formula, symmetry, system, functional, calculated direct band gap [eV]
AsGaO2S, "P4mm, no. 99", -, LDA, 1.865
Ba2CdWO6, "I4/m, no. 87", at 6 GPa, HSE06, 4.937
CsRbLa2O4, "P-6m2, no. 187", -, DD-RSH-CAM, 5.722
Ca6Sn2O, Fm-3m, -, vdW-DF-cx, 0.339
In2Al3GaAs4P2, "Cm, no. 8", at 1 GPa, HSE06, 1.457
Ba3Mg2As4, "C2/m, no. 12", -, HSE06, 0.302
Y4InGaN6, "P2/m, no. 10", -, r²SCAN, 1.593
InAl2NAs2, "Imm2, no. 44", "-2.25% biaxial strain in the (100) plane, other dimensions held", SOGGA, 0.307
Zn2HfO4, "Cmmm, no. 65", -, OFR2, 2.424
AgAlO2, P63/mmc, "+3% uniaxial strain along [0001], other dimensions held", HSE06, 3.494
SrScAgS3, "Cmcm, no. 63", on the lattice of SrScAgSe3, evGW@r2SCAN, 3.711
CdZn4Te5, "R3m, no. 160", -, r²SCAN, 1.428
Be2Cd3Se5, R3m, on the lattice of Be2Zn3Se5, HSE06, 2.279
IrSbP, "P21/c, no. 14", -1.5% biaxial strain in the (001) plane, r2SCAN+SOC, 1.113
Sr2ZrTiO6, "C2/m, no. 12", -1.6% biaxial strain in the (001) plane, r²SCAN, 3.184
HgPbSe2, "Pmc21, no. 26", -, HLE17, 1.677